First-principles data

According to PBEsol, a 2-atom Mg cluster adsorbed on Si(111) whose top Si atoms each carry one CH3 (lowest-energy structure found, unreacted with the surface) (remark: the same calculation in r2SCAN+rVV10 missed its lab check) has a binding energy per atom relative to isolated adatoms (positive = bound) of 0.09 eV, a reaction energy for cluster(N) → cluster(N−1) + isolated adatom, all adsorbed of 0.18 eV, an E_f/atom, referenced to the bulk metal of 1.57 eV and a mean adsorption energy per atom relative to free atoms (positive = exothermic) of 0.15 eV.